## alpha-quartz SiO2 (P3221), Ga on Si's site next to S on O's site, charge -1, atom: S with 1 Si at 2.04 Å and 1 Ga at 2.20 Å, part of the defect
HSE06 ΔSCF on r2SCAN geometries results
remark: such values missed their lab check, which had only other elements
S 2p BE shift referenced to the sulfur-on-oxygen defect with charge 0: -1.52 eV